We ran r²SCAN on Ge-site As (site 4 of 6) in ordered Ge0.75Si0.25 (No. 11) (1 of 24 replaced) and found that its calculated ε(lowest unoccupied) − ε(highest occupied) is 0.000 eV.
We ran AM05 on Sb substituting for Se (site 2 of 3) in Cd5HgSSe5 (R3) (1 in 20) and found that its calculated ε(lowest unoccupied) − ε(highest occupied) is 0.027 eV.
We ran r²SCAN on Al-site Ga in Ti4AlN3 MAX phase (16.7% Ga-doped) and found that its calculated ε(lowest unoccupied) − ε(highest occupied) is 0.000 eV.
When Co-site Mn (next to 2 Si and 6 V) in vanadium cobalt silicide (VCoSi) (No. 166) (25% Mn-doped) is calculated with GGA-PBEsol, the calculated ε(lowest unoccupied) − ε(highest occupied) is 0.000 eV.